Calculated properties

Formula  Symmetry  Method  Result
RuRh  P4/nmm  PBEsol  in-plane ρλ product 3.709 10⁻¹⁶ Ω m²; out-of-plane (c-axis) ρλ product 5.139 10⁻¹⁶ Ω m²
Mo2V  #139  r2SCAN  in-plane ρλ product 8.066 10⁻¹⁶ Ω m²; out-of-plane (c-axis) ρλ product 8.128 10⁻¹⁶ Ω m²
SnAuBa  #194  PBEsol  in-plane ρλ product 11.63 10⁻¹⁶ Ω m²; out-of-plane (c-axis) ρλ product 41.20 10⁻¹⁶ Ω m²; Hill-averaged Poisson ratio 0.343; speed of sound (longitudinal, polycrystalline) 2.922 km s⁻¹; transverse acoustic velocity v_T in polycrystalline form 1.429 km s⁻¹; Debye temperature Θ_D from the average sound velocity 152.4 K
Ni2TaMg  #123  r2SCAN  in-plane ρλ product 11.51 10⁻¹⁶ Ω m²; out-of-plane (c-axis) ρλ product 14.89 10⁻¹⁶ Ω m²
TaScMg  #107  TM  in-plane ρλ product 18.19 10⁻¹⁶ Ω m²; out-of-plane (c-axis) ρλ product 78.22 10⁻¹⁶ Ω m²
Al2ZnAgY  #107  PBEsol  in-plane ρλ product 12.72 10⁻¹⁶ Ω m²; out-of-plane (c-axis) ρλ product 13.73 10⁻¹⁶ Ω m²; Hill-averaged Poisson ratio 0.298; speed of sound (longitudinal, polycrystalline) 5.137 km s⁻¹; transverse acoustic velocity v_T in polycrystalline form 2.755 km s⁻¹; Debye temperature Θ_D from the average sound velocity 344.9 K
PdHf3  #123  r2SCAN  in-plane ρλ product 12.83 10⁻¹⁶ Ω m²; out-of-plane (c-axis) ρλ product 12.37 10⁻¹⁶ Ω m²
MgZrZn2  P4/mmm  r2SCAN  in-plane ρλ product 11.29 10⁻¹⁶ Ω m²; out-of-plane (c-axis) ρλ product 14.33 10⁻¹⁶ Ω m²